KTaO3 in Pm-3m by revPBE (remark: the highest polar mode's) → ω_TO(Γ) 487 cm-1